an InP/In₀.₃₁₂₅Al₀.₆₈₇₅P₀.₅₆₂₅Sb₀.₄₃₇₅ heterostructure, strained to InP (001) was studied in HSE06+SOC (remark: the electron barrier from the first layer into the second and hole barrier from the first layer into the second missed their lab checks), where its conduction-band edge of In₀.₃₁₂₅Al₀.₆₈₇₅P₀.₅₆₂₅Sb₀.₄₃₇₅ above that of InP equals 0.608 eV.
Within r2SCAN, the 193Ir Mössbauer spectrum of Mg-Ir-In compound Mg₃IrIn (P2₁/m) is found to have a quadrupole splitting ΔEQ of Ir of -1.05 mm/s, an Ir-site Vzz of -6.80 ×10²¹ V/m² and a ηQ(Ir) of 0.03.
Within r2SCAN+SOC, CdZnMnTe3 (Imm2) is found to have an orbital contribution to the Mn magnetic moment with spins oriented along [−0.23 1 0] of 0.027 μ_B and an orbital contribution to the Mn magnetic moment with spins oriented along [1 0.22 0] of 0.026 μ_B.
Within r2SCAN, CaRhBN (P4/nmm) is found to have a VLT (10 nm film) of 38 %.